{"compound": "IrHf₂N₂", "space_group": "I4/mmm, tetragonal", "method": "r²SCAN", "density ρ [g/cm³]": 12.83, "ΔE vs. competing phases [meV atom⁻¹]": 743, "atomization energy per atom [eV per atom]": 6.76, "density of states at the Fermi level [per eV per atom]": 0.20}
{"compound": "SnAu₄", "space_group": "C2/m, monoclinic", "method": "r2SCAN+rVV10", "density ρ [g/cm³]": 16.48, "ΔE vs. competing phases [meV atom⁻¹]": 45, "atomization energy per atom [eV per atom]": 3.75, "density of states at the Fermi level [per eV per atom]": 0.29}
{"compound": "Ta₂Te₃", "space_group": "C2/m, monoclinic", "method": "r2SCAN+D3", "density ρ [g/cm³]": 9.42, "ΔE vs. competing phases [meV atom⁻¹]": -21, "density of states at the Fermi level [per eV per atom]": 0.31}
{"compound": "Ti₃Y₄O₁₂", "space_group": "R-3, rhombohedral", "method": "r²SCAN", "density ρ [g/cm³]": 5.35, "ΔE vs. competing phases [meV atom⁻¹]": 57, "atomization energy per atom [eV per atom]": 7.04}
{"compound": "HgIr₂Tb₂", "space_group": "C2/c, monoclinic", "method": "r²SCAN", "density ρ [g/cm³]": 13.99, "ΔE vs. competing phases [meV atom⁻¹]": 33, "density of states at the Fermi level [per eV per atom]": 0.28}
{"compound": "ZrCaO₃", "space_group": "Cmcm, orthorhombic", "method": "r2SCAN+rVV10", "density ρ [g/cm³]": 4.58, "ΔE vs. competing phases [meV atom⁻¹]": 37, "atomization energy per atom [eV per atom]": 6.96, "observed": "ZrCaO3 (perovskite type, Pnma): density 4.621 g/cm³ (X-ray cell volume)"}
{"compound": "SnBiO₂Br", "space_group": "Cmcm, orthorhombic", "method": "r2SCAN+rVV10", "density ρ [g/cm³]": 7.61, "ΔE vs. competing phases [meV atom⁻¹]": 69, "atomization energy per atom [eV per atom]": 3.96}
{"compound": "Gd4CCl5", "space_group": "C2/m", "method": "r²SCAN", "density ρ [g/cm³]": 5.59, "ΔE vs. competing phases [meV atom⁻¹]": 6, "atomization energy per atom [eV per atom]": 4.97, "density of states at the Fermi level [per eV per atom]": 0.26}
{"compound": "SrSc2S4", "space_group": "Pnma", "method": "r²SCAN", "density ρ [g/cm³]": 3.34, "ΔE vs. competing phases [meV atom⁻¹]": -39, "atomization energy per atom [eV per atom]": 5.41}
{"compound": "CoMgP₄O₁₂", "space_group": "C2/c, monoclinic", "method": "r2SCAN+U", "density ρ [g/cm³]": 3.11, "ΔE vs. competing phases [meV atom⁻¹]": -3}
{"compound": "alpha-W₂PrLiO₈", "method": "r²SCAN", "density ρ [g/cm³]": 6.76, "ΔE vs. competing phases [meV atom⁻¹]": -7}
{"compound": "GdRh2", "space_group": "Fd-3m", "method": "r²SCAN", "density ρ [g/cm³]": 11.33, "ΔE vs. competing phases [meV atom⁻¹]": -101, "atomization energy per atom [eV per atom]": 5.70, "density of states at the Fermi level [per eV per atom]": 0.48}
{"compound": "NaMg3Ga8", "space_group": "P3m1", "method": "r²SCAN", "density ρ [g/cm³]": 4.83, "ΔE vs. competing phases [meV atom⁻¹]": 106, "atomization energy per atom [eV per atom]": 2.48, "density of states at the Fermi level [per eV per atom]": 0.37}
{"compound": "CrMoNb₂", "space_group": "Immm, orthorhombic", "method": "r²SCAN", "density ρ [g/cm³]": 8.73, "ΔE vs. competing phases [meV atom⁻¹]": 200, "atomization energy per atom [eV per atom]": 5.37, "density of states at the Fermi level [per eV per atom]": 0.67}
{"compound": "CuGeAsTe", "space_group": "Pca21", "method": "r²SCAN", "density ρ [g/cm³]": 5.79, "ΔE vs. competing phases [meV atom⁻¹]": 26, "atomization energy per atom [eV per atom]": 3.30, "density of states at the Fermi level [per eV per atom]": 0.02}
{"compound": "MgBaF₄", "space_group": "Cmcm, orthorhombic", "method": "r²SCAN", "density ρ [g/cm³]": 4.65, "ΔE vs. competing phases [meV atom⁻¹]": 12, "atomization energy per atom [eV per atom]": 5.21, "observed": "MgBaF4 (orthorhombic, Cmc21): density 4.539 g/cm³ (293 K, X-ray density)"}